DFT results

With LDA, we obtain for As substituting for C in RbC2O2 in P-1 (1 in 12) (remark: doubtful: it includes the strain energy of another functional's geometry) a substitutional energy of 2.10 eV.